{"formula": "hafnon (hafnium orthosilicate)", "case": "Pt substituting for Si", "xc": "DD-RSH-CAM", "zero phonon line (electron capture at charge 0) [eV]": 4.84, "relaxation energy (electron capture at charge 0) [eV]": 1.71, "mean phonon energy (electron capture at charge 0) [meV]": 75, "lower bound on the Huang Rhys factor (electron capture at charge 0)": 22.9, "classical barrier to nonradiative capture (electron capture at charge 0) [eV]": 1.43, "emission peak if radiative (electron capture at charge 0) [eV]": 3.13}
{"formula": "silicon carbodiimide nitride", "sg": "Aea2, No. 41", "case": "Ru substituting for C", "xc": "HSE06", "zero phonon line (electron capture at charge 0) [eV]": 2.95, "relaxation energy (electron capture at charge 0) [eV]": 1.40, "mean phonon energy (electron capture at charge 0) [meV]": 57, "lower bound on the Huang Rhys factor (electron capture at charge 0)": 24.7, "classical barrier to nonradiative capture (electron capture at charge 0) [eV]": 0.43, "emission peak if radiative (electron capture at charge 0) [eV]": 1.55}
{"formula": "ordered AlSb0.125As0.875", "sg": "F-43m, No. 216", "case": "Co substituting for Al, ordered alloy, 16e site, 3 As + 1 Sb neighbours at a mean 2.49 Å", "xc": "HSE06", "remark": "this method missed its lab check on levels", "zero phonon line (electron capture at charge 0) [eV]": 1.17, "relaxation energy (electron capture at charge 0) [eV]": 0.14, "mean phonon energy (electron capture at charge 0) [meV]": 37, "lower bound on the Huang Rhys factor (electron capture at charge 0)": 3.7, "classical barrier to nonradiative capture (electron capture at charge 0) [eV]": 1.96, "emission peak if radiative (electron capture at charge 0) [eV]": 1.03}
{"formula": "2H-molybdenum diselenide", "sg": "P63/mmc, No. 194", "case": "Be substituting for Mo", "xc": "HSE06", "zero phonon line (hole capture at charge -2) [eV]": 1.05, "relaxation energy (hole capture at charge -2) [eV]": 0.05, "emission peak if radiative (hole capture at charge -2) [eV]": 0.99, "emission width at 300 K (hole capture at charge -2) [eV]": 0.12}
{"formula": "ordered In0.5Al0.5P", "sg": "P-4m2, No. 115", "case": "C substituting for Al", "xc": "DD-RSH-CAM", "remark": "a charge may not be stable; this method missed its lab check on levels", "zero phonon line (hole capture at charge 0) [eV]": 1.42, "relaxation energy (hole capture at charge 0) [eV]": 0.81, "mean phonon energy (hole capture at charge 0) [meV]": 15, "lower bound on the Huang Rhys factor (hole capture at charge 0)": 53.9, "classical barrier to nonradiative capture (hole capture at charge 0) [eV]": 0.11, "emission peak if radiative (hole capture at charge 0) [eV]": 0.61}
{"formula": "inverse spinel zinc orthostannate", "sg": "P4122, No. 91", "case": "interstitial Co atom", "xc": "r2SCAN with HSE06 band edges", "remark": "a lower state may be missing; a charge may not be stable; an unsure finite-size correction; the carriers may be the host's own; the guest may have taken a host atom's site", "zero phonon line (electron capture at charge +4) [eV]": 3.06, "relaxation energy (electron capture at charge +4) [eV]": 0.52, "mean phonon energy (electron capture at charge +4) [meV]": 66, "lower bound on the Huang Rhys factor (electron capture at charge +4)": 7.8, "classical barrier to nonradiative capture (electron capture at charge +4) [eV]": 3.12, "emission width at 300 K (electron capture at charge +4) [eV]": 0.47}
{"formula": "tetragonal PTO", "case": "Ce substituting for Pb", "xc": "HSE06", "remark": "not checked against measurements", "zero phonon line (electron capture at charge +2) [eV]": 2.26, "relaxation energy (electron capture at charge +2) [eV]": 1.14, "mean phonon energy (electron capture at charge +2) [meV]": 65, "lower bound on the Huang Rhys factor (electron capture at charge +2)": 17.6, "classical barrier to nonradiative capture (electron capture at charge +2) [eV]": 0.27, "emission peak if radiative (electron capture at charge +2) [eV]": 1.12}
{"formula": "ordered In0.25Al0.75P", "sg": "P-43m, No. 215", "case": "Cr substituting for In, ordered alloy", "xc": "r2SCAN with HSE06 band edges", "remark": "this method missed its lab check on levels", "zero phonon line (hole capture at charge -1) [eV]": 1.52, "relaxation energy (hole capture at charge -1) [eV]": 0.19, "mean phonon energy (hole capture at charge -1) [meV]": 37, "lower bound on the Huang Rhys factor (hole capture at charge -1)": 5.1, "classical barrier to nonradiative capture (hole capture at charge -1) [eV]": 2.35, "emission width at 300 K (hole capture at charge -1) [eV]": 0.25}
{"formula": "ordered ZnSe0.25S0.75", "sg": "P-43m, No. 215", "case": "As substituting for Zn, ordered alloy", "xc": "HSE06", "zero phonon line (hole capture at charge 0) [eV]": 1.88, "relaxation energy (hole capture at charge 0) [eV]": 0.78, "mean phonon energy (hole capture at charge 0) [meV]": 18, "lower bound on the Huang Rhys factor (hole capture at charge 0)": 42.8, "classical barrier to nonradiative capture (hole capture at charge 0) [eV]": 0.39, "emission peak if radiative (hole capture at charge 0) [eV]": 1.11}
{"formula": "ordered In0.125Al0.875N", "sg": "Cm, No. 8", "case": "Au substituting for In, ordered alloy", "xc": "DD-RSH-CAM", "zero phonon line (electron capture at charge 0) [eV]": 2.69, "relaxation energy (electron capture at charge 0) [eV]": 0.57, "mean phonon energy (electron capture at charge 0) [meV]": 74, "classical barrier to nonradiative capture (electron capture at charge 0) [eV]": 1.98, "emission peak if radiative (electron capture at charge 0) [eV]": 2.12, "emission width at 300 K (electron capture at charge 0) [eV]": 0.51}
{"formula": "cubic La2O3", "sg": "Ia-3", "case": "Nb on La's site, on the 24d site with 6 O neighbours at a mean 2.45 Å", "xc": "HSE06", "remark": "a charge may not be stable", "zero phonon line (hole capture at charge +1) [eV]": 3.95, "relaxation energy (hole capture at charge +1) [eV]": 1.17, "mean phonon energy (hole capture at charge +1) [meV]": 68, "lower bound on the Huang Rhys factor (hole capture at charge +1)": 17.2, "classical barrier to nonradiative capture (hole capture at charge +1) [eV]": 1.67, "emission peak if radiative (hole capture at charge +1) [eV]": 2.79}
{"formula": "zinc-blende boron phosphide", "case": "K substituting for B", "xc": "DD-RSH-CAM", "remark": "not converged with the cell's size", "zero phonon line (electron capture at charge +1) [eV]": 1.13}